Computed values

TiTaMn6 [Pmm2] / DFT-r2SCAN / average volume per atom: 15.1 Å³ per atom
PtMn2SrTe6 [C2/m] / DFT-r2SCAN / average volume per atom: 28.5 Å³ per atom
CdZnGeO3 [P21/c] / DFT-r2SCAN / average volume per atom: 14.8 Å³ per atom
Al2ZnTe4 [P2] / r²SCAN+rVV10 / ΔHf: -0.48 eV/atom
MgTi2Se3 [P63/mmc], (10-14) surface / DFT-r2SCAN (remark: perhaps lowered by a distortion) / surface energy: 0.69 J/m²
Ba3SiO [Pnma] / DFT-r2SCAN / B0: 41 GPa
CuSiO [C2] / DFT-r2SCAN / crystal density: 4.67 g/cm³ / energy above the convex hull of competing phases: 91 meV/atom / cohesive energy: 5.25 eV/atom / DOS(EF): 0.14 per eV per atom
InAgS2 [P21/m] / DFT-r2SCAN / net magnetic moment μ: 0.00 Bohr magnetons per atom